Computed values

Crystal  System  Functional  Remark  Share of the named motion in the band [%]
α-cristobalite SiO₂(101) with OSi(CH3)3 and OH surface densities of 2.4 and 2.4 nm⁻², respectively  band of the rock of CH3 bonded to Si (mixed with the bend of OH bonded to Si; antisymmetric Si-C stretch of CH3 bonded to Si; the highest in wavenumber of 3 such; 14 modes per cell), 1.6 nm² supercell  r2SCAN+rVV10  one of several forms of this termination  61